| Compound | Space group | System | Method | Remark | Result |
|---|---|---|---|---|---|
| isolated neutral N–Ti atom pair | - | lowest state found, referenced to the free atoms | scalar-relativistic LDA | not checked against measurements | interaction energy (0.1 Å apart) 11190.7 eV; interaction energy (0.125 Å apart) 7838.0 eV; interaction energy (0.15 Å apart) 5757.2 eV; interaction energy (0.2 Å apart) 3358.0 eV; interaction energy (0.25 Å apart) 2092.4 eV; interaction energy (0.3 Å apart) 1378.9 eV |
| gaseous RhCp(CO)2 | - | name: dicarbonyl(cyclopentadienyl)rhodium | binary-encounter-Bethe (BEB) theory on Hartree-Fock orbitals with an ωB97M-V threshold | not checked against measurements; Hartree-Fock's electronic state may differ from DFT's | peak total electron-impact ionization cross section 20.3 Å²; electron energy at the peak of the ionization cross section 83 eV |
| Cu in place of one Ru atom 4.2 Å below the Ru/Si-terminated CsCl-type RuSi(110) surface | - | - | rev-vdW-DF2 | this method missed its lab check on pure metals | substitution energy (Cu taken from solid Cu, Ru returned to solid Ru) 2.16 eV |
| CH$_{3}$CH$_{2}$CH$_{2}$* on the N-terminated ε-TaN(10$\bar{1}$1) surface | - | - | RPBE//rev-vdW-DF2 | the same calculation in rev-vdW-DF2 missed its lab check | formation energy (against CH4(g) and H2(g)) 1.80 eV |
| Mo on Nb's site in amorphous Ni60Nb40 | - | mean over sites | PBEsol on r2SCAN geometries | not checked against measurements; a learned potential made the glass; only 2 sites gave a value; sites were chosen for an easy hop of the host's atom | barrier to hop into a neighbouring Nb vacancy 1.22 eV |
| gas-phase reaction Si(CH3)3(OCH(CH2N(CH3)2)(CH3)) → CH3N(CH3)CH2CHCH2 + Si(CH3)3(OH) | - | - | RPBE//PBE0-D3(BJ) | the same calculation in ωB97M-V missed its lab check on main-group barriers | activation enthalpy at 298 K (one step) 215.4 kJ/mol |
| Si | - | H interstitial paired with Ge on a lattice site, total magnetic moment 0 μB for q = +1 and 1 μB for q = 0 | r2SCAN | one charge is never the lowest (negative U); from an extrapolated curve; such barriers missed their lab check, and real ones can be far lower | classical capture barrier from the configuration-coordinate curves (electron capture at charge +1) 0.21 eV |
| cubic BAs | F$\bar{4}$3m, #216 | missing B atom, minimum-energy configuration at every charge state | r2SCAN | the spin is unsure; not checked against measurements | relaxation volume (charge -1, Fermi level at the valence band top) -1.5 Å³; relaxation volume (charge -1, Fermi level at the conduction band bottom) -0.4 Å³; slope of the formation energy with tensile biaxial strain in the (001) plane (charge -1, Fermi level at the valence band top, minimum over orientations) -24 meV/%; slope of the formation energy with tensile biaxial strain in the (001) plane (charge -1, Fermi level at the valence band top, maximum over orientations) 109 meV/%; slope of the formation energy with tensile strain under uniaxial stress along [110] (charge -1, Fermi level at the valence band top, minimum over orientations) -12 meV/%; slope of the formation energy with tensile strain under uniaxial stress along [110] (charge -1, Fermi level at the valence band top, maximum over orientations) 53 meV/% |